Simulation summary

1. tungsten molybdenum telluride (WMoTe₄), two-dimensional (2D) nanosheet, in-plane ε_xx = ε_yy = +2.4%: revTPSS theoretical minimum vertical band gap 1.000 eV
2. InAlPSb [R3m], +4.5% biaxial strain in the (0001) plane: DFT-r2SCAN (remark: doubtful) D(E) averaged from about 0.2 eV below to about 0.2 eV above E_F 0.029 states/eV per atom
3. cubic niobium carbide (NbC) [Fm3̄m], lattice parameters set to VC values: DFT-PBE D(E) averaged from about 0.2 eV below to about 0.2 eV above E_F 0.294 states/eV per atom, Fermi velocity averaged over the Fermi surface 9.442 10⁵ m/s, orientationally averaged unscreened plasma frequency 8.747 eV, direction-averaged ρλ 6.139 10⁻¹⁶ Ω m²
4. tetragonal cesium tin lead chloride (Cs₄SnPbCl₁₂) [P4/mmm]: DFT-r2SCAN theoretical minimum vertical band gap 1.928 eV
5. PbSi3C2Ge2 [P3m1]: GFN1-xTB (tight binding) D(E) averaged from about 0.2 eV below to about 0.2 eV above E_F 0.205 states/eV per atom
6. cubic zinc telluride (ZnTe) [F4̄3m], (001) biaxial strain, ε = +2.25%: DFT-PBEsol (remark: doubtful) relative permittivity ε_r (electronic contribution, averaged over directions) 9.193, zero-frequency electronic refractive index (directional average) 3.032 [lab value: unstrained ZnTe (F-43m): electronic permittivity 7.28 (300 K); unstrained ZnTe (cubic, F-43m): refractive index 2.719 (at 2000 nm)]
7. inverse perovskite Sc₃InN, (001) biaxial strain, ε = -4.5%: DFT-PBEsol (remark: without LO-TO splitting) ω_max(Γ) 616 cm-1
8. trigonal intermetallic Hf₃Nb₂ [P3m1]: MACE-MPA-0 (machine-learned potential) enthalpy of formation 0.17 eV atom⁻¹